Relaxed structures from a DFT study of P substituting for Ru at the coincidence interface of RuAl(110) with N-terminated TiN(111)

They can include metastable forms and reference structures, such as a clean host or a free molecule. Learned potentials proposed many of the starting structures, and made any amorphous part.

A periodic cell (Al78N84PRu77Ti63), relaxed in r2SCAN with the first 68 atoms held:
303
Lattice="-2.9827 8.4365 0 -17.8964 -4.2182 0 0.0428 -0.6317 20.9972" pbc="T T T"
Ti -6.276 -0.769 17.341
Ti -1.321 0.802 17.264
Ti -15.205 1.019 17.34
Ti -4.257 1.421 17.283
Ti -18.213 1.636 17.342
Ti -11.225 5.445 17.327
Ti -3.301 6.458 17.33
Ti -16.229 -4.036 17.393
Ti -11.24 -2.417 17.398
Ti -17.233 -1.185 17.447
Ti -9.238 -0.168 17.371
Ti -12.188 0.432 17.402
Ti -7.21 2.055 17.411
Ti -16.2 3.789 17.416
Ti -5.223 4.242 17.444
Ti -8.235 4.855 17.353
Ti -6.272 7.06 17.384
Ti -14.247 -1.791 17.511
Ti -10.185 2.658 17.452
Ti -13.209 3.204 17.458
Ti -2.273 3.633 17.485
N -17.883 -4.485 18.329
N -19.894 1.172 18.316
N -3.921 3.05 18.325
N -17.866 3.3 18.32
N -6.909 3.782 18.322
N -18.877 -1.853 18.401
N -2.942 0.342 18.428
N -14.887 2.618 18.404
N -9.933 4.431 18.433
N -4.916 5.973 18.383
N -15.898 -2.361 18.492
N -10.828 -0.698 18.526
N -16.986 0.495 18.493
N -5.899 0.877 18.505
N -8.864 1.602 18.53
N -11.845 2.06 18.506
N -12.892 4.904 18.521
N -12.853 -2.908 18.565
N -7.933 -1.406 18.616
N -13.88 -0.031 18.613
N -7.905 6.545 18.618
Ru -12.301 -0.96 19.931
Ru -15.267 -0.964 19.99
Ru -9.402 -0.799 20.03
Ru -6.415 -0.804 19.986
Al -1.974 1.276 20.005
Ru -18.279 -0.886 20.083
Ru -3.489 -0.833 20.1
Al -13.861 1.266 20.127
Ru -9.4 3.31 20.069
Ru -12.399 3.364 20.076
Al -10.833 5.459 20.068
Al -16.813 -3.007 20.161
Al -10.811 -3.02 20.215
Al -19.839 1.221 20.199
Al -16.813 1.253 20.227
Al -10.934 1.277 20.153
Al -7.927 1.266 20.227
Al -4.974 1.277 20.187
Ru -18.278 3.332 20.22
Ru -3.528 3.348 20.229
Ru -15.349 3.351 20.187
Ru -6.46 3.392 20.171
Al -7.901 5.463 20.235
Al -4.966 5.511 20.235
Ru -3.383 7.598 20.181
Al -13.825 -3.034 20.267
Ru -18.401 -2.343 1.168
Ru -15.406 -2.35 1.221
Ru -12.382 -2.33 1.235
Ru -15.362 1.844 1.191
Ru -12.415 1.84 1.163
Ru -9.449 1.841 1.207
Ru -18.365 1.878 1.214
Ru -6.457 1.873 1.214
Ru -3.454 1.907 1.169
Al -10.921 3.973 1.206
Ru -12.386 6.118 1.185
Ru -9.459 6.103 1.15
Ru -6.473 6.105 1.243
Ru -3.471 6.094 1.212
Al -13.91 -0.253 1.255
Al -16.866 -0.242 1.26
Al -10.934 -0.238 1.269
Al -7.912 -0.232 1.272
Al -4.962 -0.221 1.263
Al -2.016 -0.227 1.258
Al -19.89 3.983 1.316
Al -16.859 3.983 1.333
Al -13.871 3.979 1.257
Al -7.974 3.98 1.27
Al -4.986 3.999 1.342
Al -1.922 3.999 1.271
Al -16.881 -2.33 3.34
Al -10.9 -2.343 3.342
Ru -6.436 -0.226 3.34
Ru -3.472 -0.219 3.344
Al -13.906 1.878 3.349
Al -10.932 1.871 3.328
Al -7.926 1.878 3.331
Al -4.938 1.892 3.326
Al -2 1.894 3.288
Ru -12.403 3.98 3.325
Ru -9.442 3.983 3.322
Al -10.908 6.094 3.317
Al -7.961 6.096 3.319
Al -4.952 6.106 3.341
Al -13.897 -2.34 3.358
Ru -18.366 -0.214 3.367
Ru -15.388 -0.228 3.363
Ru -12.416 -0.233 3.36
Ru -9.419 -0.235 3.352
Ru -0.491 -0.212 3.364
Al -19.852 1.898 3.356
Al -16.872 1.889 3.36
Ru -18.367 4.005 3.395
Ru -15.376 3.984 3.386
Ru -6.458 3.989 3.367
Ru -3.451 4.002 3.362
Ru -18.441 -2.314 5.378
Ru -9.403 -2.345 5.431
Al -10.902 -0.223 5.449
Al -7.891 -0.219 5.448
Ru -12.415 1.881 5.443
Ru -9.399 1.888 5.41
Al -10.918 3.983 5.449
Al -7.935 3.996 5.444
Ru -9.42 6.103 5.433
Ru -6.454 6.11 5.429
Ru -15.358 -2.326 5.511
Ru -12.385 -2.335 5.467
Al -16.877 -0.209 5.49
Al -13.906 -0.222 5.512
Al -4.954 -0.215 5.46
Al -2.01 -0.219 5.453
Ru -18.361 1.94 5.51
Ru -15.399 1.878 5.514
Ru -6.418 1.896 5.455
Ru -3.472 1.907 5.461
Al -19.848 4.025 5.488
Al -13.898 3.984 5.5
Al -4.936 4.017 5.461
Al -1.983 4.04 5.472
Ru -3.458 6.134 5.457
Al -16.858 4.011 5.553
Al -17.042 -2.298 7.324
Al -10.85 1.882 7.449
Al -10.833 -2.338 7.523
Ru -9.355 -0.23 7.52
Al -7.881 1.894 7.51
Al -2.021 1.91 7.529
Al -10.884 6.091 7.51
Al -7.952 6.106 7.515
Al -4.955 6.114 7.524
Al -13.746 -2.299 7.611
Ru -12.349 -0.215 7.598
Ru -6.398 -0.228 7.631
Ru -3.492 -0.24 7.601
Ru -0.517 -0.218 7.562
Ru -18.41 -0.148 7.601
Al -13.938 1.863 7.562
Al -4.946 1.904 7.582
Al -19.853 1.954 7.564
Al -16.901 1.955 7.615
Ru -12.392 3.965 7.601
Ru -9.394 4.002 7.564
Ru -6.421 4.029 7.576
Ru -3.461 4.043 7.625
Ru -15.361 4.032 7.726
Ru -15.413 -0.331 7.774
Ru -18.362 4.197 7.858
Al -10.763 -0.186 9.53
Ru -18.325 -2.298 9.562
P -15.916 -2.288 9.571
Al -13.772 -0.171 9.621
Al -7.901 -0.216 9.554
Al -2.055 -0.188 9.569
Al -17.039 -0.054 9.601
Ru -12.266 1.899 9.57
Ru -9.333 1.858 9.621
Al -20.064 3.94 9.574
Al -4.904 3.935 9.626
Al -10.827 3.963 9.59
Al -7.883 3.973 9.562
Ru -9.293 -2.354 9.675
Al -4.99 -0.225 9.725
Ru -15.396 1.898 9.73
Ru -6.417 1.922 9.717
Ru -3.405 1.875 9.71
Al -1.986 3.989 9.652
Ru -12.131 -2.248 9.775
Ru -18.493 2.031 9.838
Al -13.775 3.94 9.753
Ru -9.409 6.039 9.807
Ru -6.438 6.034 9.768
Al -16.736 4.111 9.865
Ru -3.587 6.14 9.866
N -7.929 -1.334 11.157
N -1.963 5.232 11.194
N -7.906 6.614 11.187
N -15.769 -2.334 11.298
N -11.005 -0.799 11.339
N 0.011 -0.341 11.296
N -2.946 0.31 11.265
N -3.997 3.142 11.292
N -17.842 3.36 11.328
N -6.979 3.598 11.271
N -9.936 4.326 11.291
N -12.897 4.856 11.328
N -5.025 5.901 11.279
N -12.991 -3.034 11.385
N -18.832 -1.638 11.39
N -16.751 0.423 11.384
N -5.908 0.777 11.354
N -14.887 2.83 11.418
N -13.892 -0.21 11.472
N -8.937 1.411 11.477
N -11.934 2.139 11.484
Ti -10.632 0.943 12.328
Ti -13.589 1.555 12.3
Ti -2.625 2.001 12.336
Ti -5.654 2.544 12.342
Ti -19.488 2.752 12.303
Ti -17.566 -2.814 12.359
Ti -9.568 -1.873 12.388
Ti -12.563 -1.287 12.444
Ti -7.609 0.344 12.45
Ti -16.519 2.143 12.383
Ti -8.633 3.143 12.378
Ti -3.651 4.768 12.394
Ti -6.604 5.364 12.427
Ti -4.612 7.623 12.413
Ti -14.532 -3.465 12.502
Ti -15.527 -0.672 12.497
Ti -4.622 -0.241 12.47
Ti -18.514 -0.05 12.474
Ti -11.589 3.774 12.501
Ti -14.539 4.382 12.518
Ti -9.562 5.967 12.457
N -1.307 0.842 13.63
N -18.196 1.652 13.641
N -5.28 4.226 13.64
N -3.29 6.447 13.618
N -6.279 7.031 13.642
N -16.221 -4.01 13.669
N -11.235 -2.382 13.719
N -14.217 -1.817 13.748
N -17.193 -1.201 13.689
N -6.279 -0.799 13.68
N -9.265 -0.202 13.693
N -12.234 0.403 13.721
N -15.195 1.031 13.701
N -4.286 1.44 13.655
N -7.264 2.015 13.679
N -10.246 2.614 13.705
N -13.219 3.225 13.732
N -2.299 3.651 13.651
N -16.196 3.822 13.74
N -8.256 4.829 13.652
N -11.237 5.46 13.676
Ti -17.854 -4.545 14.814
Ti -2.96 0.264 14.836
Ti -15.888 -2.311 14.943
Ti -18.868 -1.72 14.861
Ti -7.911 -1.327 14.899
Ti -10.87 -0.731 14.913
Ti -13.875 -0.145 14.943
Ti -16.872 0.479 14.905
Ti -5.952 0.875 14.888
Ti -19.862 1.107 14.866
Ti -8.925 1.489 14.92
Ti -11.905 2.09 14.932
Ti -14.873 2.7 14.913
Ti -3.945 3.103 14.86
Ti -17.857 3.279 14.886
Ti -6.935 3.701 14.869
Ti -9.908 4.325 14.9
Ti -12.883 4.943 14.937
Ti -4.985 5.924 14.872
Ti -7.94 6.529 14.886
Ti -12.895 -2.908 14.978
N -1.643 -0.854 16.046
N -14.534 -3.439 16.133
N -17.537 -2.855 16.065
N -9.57 -1.833 16.149
N -4.614 -0.259 16.101
N -18.539 -0.065 16.107
N -7.594 0.368 16.143
N -13.549 1.545 16.145
N -2.632 1.976 16.053
N -16.536 2.156 16.111
N -5.608 2.577 16.081
N -19.531 2.787 16.056
N -8.589 3.181 16.112
N -11.561 3.762 16.132
N -3.623 4.775 16.059
N -6.596 5.393 16.08
N -9.569 5.998 16.108
N -12.554 -1.252 16.192
N -15.546 -0.681 16.172
N -10.571 0.973 16.153
N -14.526 4.359 16.155

A periodic cell (Al78N84PRu77Ti63), relaxed in r2SCAN with the first 68 atoms held:
303
Lattice="-2.9827 8.4365 0 -17.8964 -4.2182 0 0.0428 -0.6317 20.9972" pbc="T T T"
Ti -6.276 -0.769 17.341
Ti -1.321 0.802 17.264
Ti -15.205 1.019 17.34
Ti -4.257 1.421 17.283
Ti -18.213 1.636 17.342
Ti -11.225 5.445 17.327
Ti -3.301 6.458 17.33
Ti -16.229 -4.036 17.393
Ti -11.24 -2.417 17.398
Ti -17.233 -1.185 17.447
Ti -9.238 -0.168 17.371
Ti -12.188 0.432 17.402
Ti -7.21 2.055 17.411
Ti -16.2 3.789 17.416
Ti -5.223 4.242 17.444
Ti -8.235 4.855 17.353
Ti -6.272 7.06 17.384
Ti -14.247 -1.791 17.511
Ti -10.185 2.658 17.452
Ti -13.209 3.204 17.458
Ti -2.273 3.633 17.485
N -17.883 -4.485 18.329
N -19.894 1.172 18.316
N -3.921 3.05 18.325
N -17.866 3.3 18.32
N -6.909 3.782 18.322
N -18.877 -1.853 18.401
N -2.942 0.342 18.428
N -14.887 2.618 18.404
N -9.933 4.431 18.433
N -4.916 5.973 18.383
N -15.898 -2.361 18.492
N -10.828 -0.698 18.526
N -16.986 0.495 18.493
N -5.899 0.877 18.505
N -8.864 1.602 18.53
N -11.845 2.06 18.506
N -12.892 4.904 18.521
N -12.853 -2.908 18.565
N -7.933 -1.406 18.616
N -13.88 -0.031 18.613
N -7.905 6.545 18.618
Ru -12.301 -0.96 19.931
Ru -15.267 -0.964 19.99
Ru -9.402 -0.799 20.03
Ru -6.415 -0.804 19.986
Al -1.974 1.276 20.005
Ru -18.279 -0.886 20.083
Ru -3.489 -0.833 20.1
Al -13.861 1.266 20.127
Ru -9.4 3.31 20.069
Ru -12.399 3.364 20.076
Al -10.833 5.459 20.068
Al -16.813 -3.007 20.161
Al -10.811 -3.02 20.215
Al -19.839 1.221 20.199
Al -16.813 1.253 20.227
Al -10.934 1.277 20.153
Al -7.927 1.266 20.227
Al -4.974 1.277 20.187
Ru -18.278 3.332 20.22
Ru -3.528 3.348 20.229
Ru -15.349 3.351 20.187
Ru -6.46 3.392 20.171
Al -7.901 5.463 20.235
Al -4.966 5.511 20.235
Ru -3.383 7.598 20.181
Al -13.825 -3.034 20.267
Ru -18.42 -2.358 1.156
Ru -15.411 -2.358 1.217
Ru -12.383 -2.337 1.227
Al -16.875 -0.253 1.245
Ru -15.366 1.835 1.183
Ru -12.416 1.832 1.163
Ru -9.454 1.832 1.211
Ru -18.372 1.866 1.205
Ru -6.465 1.862 1.219
Ru -3.462 1.891 1.179
Al -10.928 3.962 1.213
Ru -12.389 6.108 1.188
Ru -9.467 6.093 1.154
Ru -6.484 6.089 1.243
Ru -3.482 6.08 1.208
Al -13.911 -0.259 1.252
Al -10.935 -0.246 1.268
Al -7.92 -0.241 1.279
Al -4.973 -0.233 1.27
Al -2.036 -0.243 1.254
Al -19.902 3.968 1.303
Al -16.86 3.973 1.323
Al -13.868 3.97 1.253
Al -7.986 3.969 1.276
Al -4.994 3.982 1.344
Al -1.939 3.984 1.261
Al -16.948 -2.356 3.287
Al -13.887 -2.356 3.339
Al -10.909 -2.359 3.345
Ru -18.391 -0.244 3.344
Ru -15.412 -0.245 3.343
Al -19.879 1.867 3.335
Al -16.881 1.868 3.333
Al -13.906 1.857 3.338
Al -10.949 1.853 3.346
Al -7.948 1.858 3.344
Al -4.956 1.866 3.336
Al -1.998 1.864 3.323
Ru -12.415 3.958 3.34
Ru -9.46 3.962 3.337
Al -10.926 6.074 3.326
Al -7.977 6.074 3.326
Al -4.974 6.075 3.336
Ru -3.503 8.19 3.344
Ru -12.417 -0.251 3.351
Ru -9.433 -0.253 3.364
Ru -6.456 -0.247 3.353
Ru -3.488 -0.243 3.352
Ru -18.387 3.977 3.366
Ru -15.377 3.971 3.367
Ru -6.476 3.964 3.373
Ru -3.464 3.967 3.365
Ru -18.415 -2.358 5.437
Ru -15.457 -2.367 5.359
Ru -9.429 -2.371 5.444
Al -13.93 -0.252 5.447
Ru -18.387 1.861 5.448
Ru -9.43 1.857 5.437
Al -19.913 3.955 5.438
Ru -9.444 6.07 5.441
Ru -6.47 6.077 5.435
Ru -3.49 6.069 5.442
Ru -12.393 -2.362 5.492
Al -7.93 -0.254 5.476
Al -4.977 -0.252 5.471
Al -16.916 -0.237 5.467
Al -10.924 -0.249 5.47
Al -2.015 -0.25 5.454
Ru -12.449 1.848 5.47
Ru -15.41 1.889 5.484
Ru -6.448 1.857 5.465
Ru -3.489 1.863 5.473
Al -10.955 3.949 5.478
Al -16.868 3.976 5.473
Al -13.906 3.967 5.516
Al -7.957 3.964 5.459
Al -4.964 3.966 5.467
Al -1.99 3.97 5.474
Al -14.031 -2.337 7.328
Al -16.923 -2.363 7.47
Al -10.913 1.84 7.476
Al -19.897 1.856 7.529
Al -7.913 1.856 7.525
Al -2.025 1.852 7.547
Ru -18.403 3.95 7.533
Al -10.917 6.057 7.51
Al -7.977 6.069 7.518
Al -4.967 6.069 7.529
Al -10.833 -2.354 7.558
Ru -12.436 -0.284 7.624
Ru -9.417 -0.272 7.582
Ru -6.43 -0.267 7.639
Ru -3.51 -0.284 7.61
Ru -0.539 -0.276 7.556
Ru -18.427 -0.234 7.612
Ru -15.417 -0.239 7.583
Al -16.913 1.872 7.56
Al -13.981 1.884 7.589
Al -4.973 1.86 7.585
Ru -9.427 3.964 7.583
Ru -6.445 3.994 7.589
Ru -3.484 3.984 7.63
Ru -12.447 3.953 7.662
Ru -15.423 4.14 7.902
Ru -15.387 -2.39 9.547
Al -19.942 3.995 9.508
Ru -18.377 -2.387 9.601
Al -16.928 -0.315 9.578
Al -10.871 -0.333 9.595
Al -13.956 -0.194 9.611
Al -7.921 -0.238 9.573
Al -2.057 -0.231 9.574
Ru -12.308 1.808 9.596
Ru -9.375 1.806 9.633
Al -17.133 3.779 9.626
Al -10.848 3.888 9.615
Al -7.919 3.929 9.57
Al -4.913 3.914 9.636
P -12.962 -2.568 9.661
Ru -9.267 -2.402 9.733
Al -5.011 -0.262 9.719
Ru -3.448 1.824 9.719
Ru -6.436 1.89 9.722
Al -2.002 3.889 9.668
Ru -15.535 1.821 9.765
Ru -18.577 1.865 9.774
Ru -9.432 6.016 9.806
Ru -6.449 5.992 9.766
Al -13.795 3.825 9.866
Ru -3.567 6.134 9.857
N -7.919 -1.323 11.194
N 0.005 -0.318 11.234
N -1.986 5.222 11.191
N -7.913 6.608 11.171
N -12.785 -2.899 11.345
N -2.942 0.297 11.272
N -16.72 0.487 11.301
N -3.997 3.138 11.291
N -17.856 3.296 11.338
N -6.973 3.604 11.264
N -9.939 4.332 11.292
N -12.931 4.875 11.335
N -5.017 5.907 11.271
N -18.845 -1.633 11.385
N -10.922 -0.746 11.43
N -5.907 0.776 11.366
N -14.861 2.855 11.389
N -15.845 -2.307 11.479
N -13.807 -0.191 11.484
N -8.922 1.424 11.482
N -11.918 2.176 11.486
Ti -13.558 1.58 12.326
Ti -2.628 1.997 12.339
Ti -5.65 2.547 12.345
Ti -19.502 2.784 12.322
Ti -14.559 -3.419 12.399
Ti -17.528 -2.799 12.364
Ti -9.566 -1.845 12.397
Ti -18.523 -0.027 12.438
Ti -10.609 0.98 12.351
Ti -16.49 2.17 12.383
Ti -8.625 3.156 12.385
Ti -3.637 4.767 12.395
Ti -6.594 5.37 12.431
Ti -4.6 7.623 12.397
Ti -12.522 -1.227 12.515
Ti -15.508 -0.648 12.452
Ti -4.613 -0.238 12.464
Ti -7.6 0.353 12.455
Ti -11.58 3.795 12.526
Ti -14.513 4.406 12.531
Ti -9.556 5.975 12.462
N -1.303 0.847 13.635
N -18.187 1.656 13.638
N -2.287 3.658 13.645
N -5.275 4.228 13.638
N -3.287 6.452 13.611
N -6.27 7.036 13.64
N -16.206 -4.011 13.655
N -11.21 -2.377 13.747
N -14.194 -1.812 13.734
N -17.189 -1.174 13.684
N -6.27 -0.795 13.686
N -9.248 -0.188 13.719
N -12.213 0.437 13.74
N -15.192 1.043 13.697
N -4.28 1.44 13.655
N -7.256 2.025 13.684
N -10.234 2.635 13.716
N -13.209 3.231 13.742
N -16.196 3.852 13.714
N -8.246 4.835 13.653
N -11.229 5.473 13.689
Ti -17.854 -4.538 14.816
Ti -2.964 0.261 14.841
Ti -15.867 -2.307 14.926
Ti -18.873 -1.713 14.866
Ti -7.901 -1.326 14.91
Ti -10.853 -0.721 14.94
Ti -13.876 -0.133 14.948
Ti -16.865 0.495 14.899
Ti -5.941 0.879 14.889
Ti -19.859 1.114 14.861
Ti -8.909 1.501 14.932
Ti -11.901 2.098 14.934
Ti -14.857 2.709 14.926
Ti -3.941 3.108 14.859
Ti -17.842 3.292 14.863
Ti -6.928 3.707 14.87
Ti -9.891 4.333 14.907
Ti -4.972 5.929 14.865
Ti -7.932 6.532 14.889
Ti -12.886 -2.907 14.978
Ti -12.871 4.949 14.952
N -1.636 -0.851 16.044
N -19.524 2.795 16.05
N -14.529 -3.433 16.126
N -17.533 -2.848 16.059
N -4.613 -0.258 16.104
N -18.534 -0.06 16.099
N -7.589 0.373 16.145
N -13.544 1.549 16.15
N -2.627 1.979 16.05
N -16.537 2.163 16.106
N -5.602 2.58 16.081
N -8.579 3.186 16.118
N -11.555 3.767 16.14
N -3.615 4.777 16.057
N -6.59 5.397 16.08
N -9.561 6.002 16.113
N -9.563 -1.829 16.159
N -12.555 -1.248 16.19
N -15.545 -0.677 16.169
N -10.562 0.981 16.16
N -14.526 4.364 16.157

A periodic cell (Al78N84PRu77Ti63), relaxed in r2SCAN with the first 68 atoms held:
303
Lattice="-2.9827 8.4365 0 -17.8964 -4.2182 0 0.0428 -0.6317 20.9972" pbc="T T T"
Ti -6.276 -0.769 17.341
Ti -1.321 0.802 17.264
Ti -15.205 1.019 17.34
Ti -4.257 1.421 17.283
Ti -18.213 1.636 17.342
Ti -11.225 5.445 17.327
Ti -3.301 6.458 17.33
Ti -16.229 -4.036 17.393
Ti -11.24 -2.417 17.398
Ti -17.233 -1.185 17.447
Ti -9.238 -0.168 17.371
Ti -12.188 0.432 17.402
Ti -7.21 2.055 17.411
Ti -16.2 3.789 17.416
Ti -5.223 4.242 17.444
Ti -8.235 4.855 17.353
Ti -6.272 7.06 17.384
Ti -14.247 -1.791 17.511
Ti -10.185 2.658 17.452
Ti -13.209 3.204 17.458
Ti -2.273 3.633 17.485
N -17.883 -4.485 18.329
N -19.894 1.172 18.316
N -3.921 3.05 18.325
N -17.866 3.3 18.32
N -6.909 3.782 18.322
N -18.877 -1.853 18.401
N -2.942 0.342 18.428
N -14.887 2.618 18.404
N -9.933 4.431 18.433
N -4.916 5.973 18.383
N -15.898 -2.361 18.492
N -10.828 -0.698 18.526
N -16.986 0.495 18.493
N -5.899 0.877 18.505
N -8.864 1.602 18.53
N -11.845 2.06 18.506
N -12.892 4.904 18.521
N -12.853 -2.908 18.565
N -7.933 -1.406 18.616
N -13.88 -0.031 18.613
N -7.905 6.545 18.618
Ru -12.301 -0.96 19.931
Ru -15.267 -0.964 19.99
Ru -9.402 -0.799 20.03
Ru -6.415 -0.804 19.986
Al -1.974 1.276 20.005
Ru -18.279 -0.886 20.083
Ru -3.489 -0.833 20.1
Al -13.861 1.266 20.127
Ru -9.4 3.31 20.069
Ru -12.399 3.364 20.076
Al -10.833 5.459 20.068
Al -16.813 -3.007 20.161
Al -10.811 -3.02 20.215
Al -19.839 1.221 20.199
Al -16.813 1.253 20.227
Al -10.934 1.277 20.153
Al -7.927 1.266 20.227
Al -4.974 1.277 20.187
Ru -18.278 3.332 20.22
Ru -3.528 3.348 20.229
Ru -15.349 3.351 20.187
Ru -6.46 3.392 20.171
Al -7.901 5.463 20.235
Al -4.966 5.511 20.235
Ru -3.383 7.598 20.181
Al -13.825 -3.034 20.267
Ru -18.406 -2.355 1.165
Ru -15.405 -2.357 1.223
Ru -12.38 -2.336 1.235
Al -16.866 -0.252 1.249
Ru -15.361 1.838 1.185
Ru -12.413 1.832 1.159
Ru -9.45 1.829 1.207
Ru -18.367 1.867 1.206
Ru -6.453 1.861 1.208
Ru -3.452 1.893 1.175
Al -10.924 3.962 1.212
Ru -12.386 6.109 1.188
Ru -9.463 6.091 1.153
Ru -6.477 6.092 1.241
Ru -3.475 6.084 1.206
Al -13.905 -0.258 1.252
Al -10.931 -0.247 1.275
Al -7.917 -0.245 1.279
Al -4.964 -0.234 1.265
Al -2.024 -0.239 1.254
Al -19.894 3.973 1.306
Al -16.855 3.975 1.328
Al -13.863 3.971 1.257
Al -7.98 3.969 1.272
Al -4.984 3.985 1.339
Al -1.929 3.986 1.262
Al -16.906 -2.353 3.327
Ru -6.437 -0.252 3.342
Ru -18.373 -0.241 3.348
Ru -3.472 -0.24 3.346
Al -10.95 1.849 3.331
Al -19.869 1.875 3.331
Al -16.874 1.87 3.328
Al -13.893 1.86 3.334
Al -7.91 1.852 3.302
Al -4.938 1.868 3.324
Al -1.984 1.87 3.319
Ru -12.404 3.959 3.337
Ru -9.446 3.96 3.33
Al -10.919 6.071 3.333
Al -7.964 6.073 3.325
Al -4.955 6.082 3.332
Ru -3.484 8.201 3.349
Al -13.884 -2.358 3.364
Al -10.901 -2.362 3.361
Ru -9.425 -0.262 3.367
Ru -15.392 -0.247 3.352
Ru -12.418 -0.249 3.359
Ru -18.373 3.983 3.374
Ru -15.369 3.976 3.377
Ru -6.456 3.968 3.361
Ru -3.449 3.974 3.36
Ru -18.402 -2.345 5.435
Ru -15.392 -2.344 5.442
Al -1.997 -0.237 5.45
Ru -18.383 1.876 5.446
Ru -9.365 1.855 5.354
Ru -6.418 1.855 5.448
Al -7.918 3.975 5.439
Ru -9.427 6.063 5.439
Ru -6.441 6.085 5.426
Ru -3.468 6.089 5.444
Ru -12.383 -2.34 5.503
Al -10.919 -0.256 5.466
Al -7.898 -0.274 5.459
Al -4.958 -0.255 5.46
Al -16.897 -0.24 5.473
Al -13.897 -0.246 5.506
Ru -15.402 1.867 5.454
Ru -12.435 1.857 5.491
Ru -3.474 1.871 5.465
Al -10.934 3.944 5.468
Al -19.882 3.988 5.451
Al -16.855 3.99 5.49
Al -13.89 3.96 5.526
Al -4.941 3.977 5.456
Al -1.982 3.983 5.469
Ru -12.402 6.03 5.477
Al -10.748 1.836 7.31
Al -16.932 -2.345 7.476
Al -13.87 -2.323 7.526
Ru -9.388 -0.294 7.54
Al -7.874 1.846 7.489
Al -19.883 1.889 7.538
Al -16.936 1.892 7.531
Al -2.017 1.871 7.539
Al -10.902 6.029 7.526
Al -7.939 6.074 7.503
Al -4.948 6.082 7.528
Al -10.85 -2.405 7.587
Ru -6.402 -0.272 7.628
Ru -3.488 -0.271 7.598
Ru -0.525 -0.257 7.557
Ru -18.427 -0.21 7.602
Ru -15.431 -0.231 7.617
Al -14.027 1.846 7.583
Al -4.955 1.866 7.58
Ru -18.383 3.997 7.57
Ru -9.385 3.965 7.552
Ru -6.414 3.994 7.572
Ru -3.47 4.003 7.628
Ru -12.369 -0.133 7.744
Ru -15.37 3.964 7.68
Ru -12.381 3.752 7.872
Al -7.912 -0.267 9.547
Ru -9.39 1.807 9.549
Al -7.863 3.939 9.549
Al -19.937 4.023 9.521
Ru -18.406 -2.362 9.607
Ru -12.461 -2.374 9.644
Ru -15.489 -2.348 9.576
Al -10.758 -0.426 9.597
Al -16.978 -0.297 9.585
Al -13.979 -0.29 9.63
Al -2.048 -0.21 9.574
P -11.8 1.898 9.594
Al -4.904 3.931 9.634
Al -16.971 4.013 9.633
Al -10.677 4.038 9.619
Ru -9.309 -2.437 9.711
Al -4.972 -0.228 9.718
Ru -3.436 1.847 9.711
Ru -6.436 1.878 9.715
Al -1.992 3.945 9.654
Ru -15.667 1.846 9.752
Ru -18.529 1.954 9.762
Ru -6.43 6.015 9.763
Ru -9.353 6.057 9.804
Al -13.968 3.931 9.864
Ru -3.544 6.165 9.867
N -7.941 -1.33 11.176
N -0.015 -0.321 11.234
N -1.966 5.24 11.171
N -7.895 6.615 11.196
N -2.958 0.304 11.268
N -16.747 0.503 11.306
N -12.004 2.098 11.308
N -14.807 2.801 11.348
N -4.004 3.143 11.285
N -17.847 3.335 11.296
N -6.987 3.599 11.269
N -9.943 4.336 11.345
N -5.019 5.902 11.271
N -18.854 -1.631 11.397
N -10.954 -0.734 11.441
N -5.913 0.78 11.364
N -12.904 4.848 11.362
N -12.876 -2.969 11.476
N -15.879 -2.314 11.482
N -13.846 -0.118 11.474
N -8.989 1.44 11.475
Ti -2.637 2.002 12.336
Ti -19.492 2.78 12.281
Ti -14.541 -3.418 12.403
Ti -17.544 -2.802 12.383
Ti -9.575 -1.86 12.405
Ti -15.528 -0.644 12.442
Ti -18.531 -0.026 12.449
Ti -7.62 0.362 12.416
Ti -10.603 0.936 12.43
Ti -16.493 2.174 12.377
Ti -5.661 2.554 12.351
Ti -8.642 3.14 12.369
Ti -3.648 4.771 12.393
Ti -6.604 5.376 12.428
Ti -4.606 7.623 12.397
Ti -12.558 -1.252 12.465
Ti -4.622 -0.233 12.474
Ti -13.585 1.562 12.462
Ti -11.592 3.789 12.486
Ti -14.534 4.395 12.543
Ti -9.571 5.981 12.474
N -1.319 0.845 13.639
N -18.197 1.664 13.633
N -2.298 3.662 13.645
N -5.281 4.231 13.637
N -3.291 6.455 13.605
N -6.281 7.037 13.643
N -16.224 -4.015 13.666
N -11.225 -2.378 13.745
N -14.212 -1.802 13.741
N -17.202 -1.174 13.687
N -6.287 -0.786 13.682
N -9.258 -0.188 13.707
N -12.23 0.434 13.742
N -15.214 1.041 13.704
N -4.289 1.447 13.657
N -7.271 2.022 13.676
N -10.255 2.628 13.709
N -13.205 3.227 13.734
N -16.2 3.836 13.729
N -8.256 4.836 13.653
N -11.24 5.46 13.682
Ti -17.869 -4.544 14.815
Ti -2.973 0.264 14.842
Ti -15.886 -2.307 14.931
Ti -18.884 -1.708 14.868
Ti -7.924 -1.319 14.893
Ti -10.887 -0.723 14.934
Ti -13.878 -0.135 14.949
Ti -16.855 0.498 14.89
Ti -5.953 0.88 14.888
Ti -19.869 1.12 14.857
Ti -8.919 1.505 14.928
Ti -11.9 2.106 14.95
Ti -14.864 2.707 14.941
Ti -3.946 3.109 14.858
Ti -17.86 3.294 14.862
Ti -6.937 3.71 14.87
Ti -9.903 4.325 14.9
Ti -12.882 4.928 14.939
Ti -4.984 5.929 14.865
Ti -7.943 6.536 14.895
Ti -12.897 -2.912 14.977
N -1.644 -0.852 16.046
N -14.538 -3.434 16.128
N -17.539 -2.849 16.06
N -4.619 -0.255 16.104
N -18.537 -0.057 16.096
N -7.595 0.368 16.142
N -2.632 1.981 16.052
N -16.546 2.165 16.109
N -5.609 2.583 16.08
N -19.531 2.794 16.05
N -8.584 3.187 16.118
N -11.558 3.767 16.141
N -3.62 4.78 16.055
N -6.598 5.397 16.079
N -9.573 6.005 16.106
N -9.571 -1.831 16.151
N -12.56 -1.255 16.195
N -15.552 -0.678 16.171
N -10.566 0.976 16.16
N -13.548 1.546 16.153
N -14.532 4.366 16.162
